Calculated properties

With r²SCAN, we obtain for PuSbO4(OH)2 [P-1] a me* of 5.10 m_e.

Calculations on BaPdCuSi [R3m] with r²SCAN yield an average Bader volume per Ba atom of 28.7 Å3, an average Bader volume per Pd atom of 22.4 Å3, an average Bader volume per Cu atom of 16.6 Å3 and an average Bader volume per Si atom of 21.0 Å3.

With r²SCAN, we obtain for Ca₂CoZnN [P4/mmm] a Ca 3d partial density of states at the Fermi level per eV per Ca atom of 0.43, a Co 3d partial density of states at the Fermi level per eV per Co atom of 0.66, a Zn 3d partial density of states at the Fermi level per eV per Zn atom of 0.005 and a N 2p partial density of states at the Fermi level per eV per N atom of 0.15.

With r2SCAN+rVV10, we obtain for Cs₂KSn₂Br₇ [I4/mmm] an effective mass of electrons in the (001) plane of 0.18 m_e and a me*[001] of 9.0 m_e.